[B2GP-PLYP-D3(BJ)//ωB97X-D3(BJ)] gas-phase dissociative ionization e⁻ + tBu-amd → CH3CNC(CH3)3 + NtBu⁺ (rearranged) + 2 e⁻, parent molecule: the neutral radical of the N,N'-di-tert-butylacetamidinato ligand (remark: not checked against measurements): reaction threshold energy from thermochemistry at 0 K = 8.97 eV